Calculated properties

At the r2SCAN meta-GGA level, a Ge$_\text{Sb}$ center (site 3 of 4) in a sheet of In$_2$Sb$_4$Se$_4$Te$_5$ (with 12.5% germanium) (remark: doubtful) shows a work function of 5.38 eV. At the DFT (PBEsol) level, tetragonal VNi(110) (P4/nmm) (slab thickness = 10.4 Å) shows a work function of 4.80 eV. At the DFT (PBEsol) level, the (100) surface of Mn4CuO8 (C2/m) (3.8 Å film) shows a work function of 5.35 eV. According to rVV10, a nanosheet of monoclinic HfSTe (P2/m) (4L) has a work function of 5.11 eV. At the rMS-RPBEl level, cubic LaYInGa(110) (F$\bar{4}$3m) (slab thickness = 7.9 Å) shows a work function of 3.32 eV. According to DFT (PBEsol), trigonal Pd$_2$CuIn(11$\bar{2}$0) (P3m1) (slab thickness = 8.7 Å) has a work function of 4.27 eV. According to r2SCAN meta-GGA, a film, in (0001) orientation, of Ca (approx. thickness 13 Å, Cd instead of the outermost Ca) has a work function of 3.45 eV. At the HSE06 hybrid DFT level, the (10-10) surface of Sc2RuAl3 (P63/mmc) (9.1 Å film) shows a work function of 3.59 eV. According to HSE06 hybrid DFT, a film, in (100) orientation, of In$_2$Te (approx. thickness 9 Å, Au instead of the outermost In) has a work function of 4.97 eV. At the TASK level, monoclinic Ca$_2$La$_3$Ir$_2$(110) (C2/m) (slab thickness = 11.2 Å) shows a work function of 2.26 eV. According to HSE12s, the (10-10) surface of TaAu5 (P-62m) (4.3 Å film) has a work function of 5.07 eV. According to r2SCAN meta-GGA, the (10-11) surface of Cu2Ni3Ge2 (R-3m) (10.1 Å film) has a work function of 4.84 eV.